DFT results

We ran r2SCAN+rVV10 on a surface Al atom (bonded to 5 O, and to O of the adsorbate; 1.9 Å below the adsorbate-free surface's top heavy atom) beside intact adsorbed acetone on amorphous Al$_{2}$O$_{3}$ surface at a coverage of 7.2 OH per nm² (coverage 0.90 per nm²) (remark: one small patch, and a learned potential made the glass; the surface is metastable, as it has a lower form) and found that its shortest bond length Al-O is 1.83 Å, its longest bond length Al-O is 2.12 Å and its bond length Al-O (to the adsorbate) is 1.95 Å.